Computed values

formula	space group	case	method	remark	result
half-Heusler TiPtSn	-	neutral Pt vacancy, 24-atom cell, from the pure elements	MACE-MPA-0 (machine-learned potential)	-	formation energy 3.54 eV
Fe4Ni	Fmmm	-	PET-OMat-S (machine-learned potential)	-	volume per atom 11.4 A^3/atom
monoclinic InGaO3(100) surface	C2/m	12.7 Å film	HSE06@PBE	-	E_vac − E_VBM 7.95 eV
InAlPAs(11-20) surface	R3m	10.1 Å film	DFT-HSE06	-	EA 4.12 eV
palladium silicide	P31m	-	DFT-PBEsol	-	a 6.460 Å; c-axis lattice parameter 3.457 Å
ScSbSe2Te	-	sheet	RPBE	doubtful	EA 4.62 eV
Ta2NbC3	I4/mmm	(110) surface, 8.9 Å film	DFT-PBEsol	-	specific surface energy 1.81 J/m2
ordered Sc0.75In0.25N	Pmmm	neutral Li interstitial defect, 32-atom cell, from the pure elements	DFT (LDA)	doubtful: it includes the strain energy of another functional's geometry	formation energy 1.76 eV
YSi2TaO8	I-4	-	vdW-DF-C09	-	direction-averaged hole mass mh (harmonic mean) 1.502 m_0
beta-cesium chromium trichloride(100) surface	-	12.4 Å film	DFT-PBEsol	not the ground state	E_vac − E_VBM 3.10 eV
NaCuAs(11-20) surface	P63/mmc	8.1 Å film	DFT-r2SCAN	-	calculated band-gap energy 0.00 eV
InGaPAs	Cm	neutral P-on-As antisite (next to 1 Ga and 3 In), 36-atom cell, from the pure elements	DFT-PBE	-	formation energy -0.06 eV